Computed values

| Crystal | System | Theory | Remark | Intrinsic-atomic-orbital (IAO) charge of Hf (ground state) [e] |
|---|---|---|---|---|
| HfO2/SiO2 on Si0.5Ge0.5(001) strained to Si | Hf atom (bonded to 5 O at 1.96 to 2.18 Å; 0.7 Å into the amorphous SiO2 from the SiO2/HfO2 interface nearest the channel's upper face) in a stack | HSE06 | one small model of the interface; the alloy is an ordered stand-in | 1.69 |
| amorphous HfO2 on amorphous InGaZn4O7 | Hf atom (bonded to 7 O at 1.96 to 2.43 Å; 1.9 Å from the defect's centre; 4.8 Å into the amorphous HfO2 from the interface) at an O vacancy (charge +2; 3.7 Å into the amorphous HfO2 from the interface) in a stack | HSE06 | one small model of the interface; includes a wider rearrangement of the stack; atoms move off their sites; the defect has rebonded away from its first site | 1.56 |